According to r2SCAN+rVV10, from the optical spectrum, the indium sulfide In4S (No. 87) (wavelength: 193, thickness: 10) has a plasma frequency ωp of the free electrons of 6.46 eV.
At the r2SCAN, from the optical spectrum level, Hf4CoGa intermetallic (No. 124) shows a plasma frequency ωp of the free electrons of 2.81 eV.
According to r2SCAN, from the optical spectrum, La3SbSe2 (No. 12) has a plasma frequency ωp of the free electrons of 3.49 eV.
According to r2SCAN, from the optical spectrum, TaCuAl intermetallic (No. 38) has a plasma frequency ωp of the free electrons of 2.49 eV.
According to r2SCAN, from the optical spectrum, the magnesium hafnium nitride MgHf4N5 (No. 87) has a plasma frequency ωp of the free electrons of 6.25 eV.
According to r2SCAN, from the optical spectrum, Pd2InTe (P21/c) has a plasma frequency ωp of the free electrons of 3.09 eV.
At the r2SCAN, from the optical spectrum level, Hf5Ge3N (No. 193) shows a plasma frequency ωp of the free electrons of 2.81 eV.
According to r2SCAN, from the optical spectrum, Zr6CuBi2 (P-62m) has a plasma frequency ωp of the free electrons of 2.78 eV.
At the r2SCAN, from the optical spectrum level, the scandium osmium germanide Sc4Os7Ge6 (No. 229) shows a plasma frequency ωp of the free electrons of 2.43 eV.
At the r2SCAN, from the optical spectrum level, LiMn2Ni9 (P4/mmm) shows a plasma frequency ωp of the free electrons of 4.60 eV.
According to r2SCAN, from the optical spectrum, VCu intermetallic (No. 11) has a plasma frequency ωp of the free electrons of 3.40 eV.
At the r2SCAN, from the optical spectrum level, InZr3N2 (P63/mmc) shows a plasma frequency ωp of the free electrons of 2.72 eV.
According to r2SCAN, from the optical spectrum, Ti2NbBi intermetallic (No. 131) has a plasma frequency ωp of the free electrons of 2.99 eV.
At the r2SCAN, from the optical spectrum level, full-Heusler Ni2HfSn shows a plasma frequency ωp of the free electrons of 4.14 eV.
At the r2SCAN, from the optical spectrum level, Sr2ZnIn3 intermetallic (No. 8) shows a plasma frequency ωp of the free electrons of 3.29 eV.
At the r2SCAN, from the optical spectrum level, ScPtIn (P-62m) shows a plasma frequency ωp of the free electrons of 3.79 eV.
At the r2SCAN+rVV10, from the optical spectrum level, MgBi2 intermetallic (No. 12) shows a plasma frequency ωp of the free electrons of 5.85 eV.
According to r2SCAN, from the optical spectrum, Chevrel-phase Mo3S4 has a plasma frequency ωp of the free electrons of 1.67 eV.
According to r2SCAN, from the optical spectrum, the lanthanum nickel phosphide La2NiP2 (No. 194) has a plasma frequency ωp of the free electrons of 1.86 eV.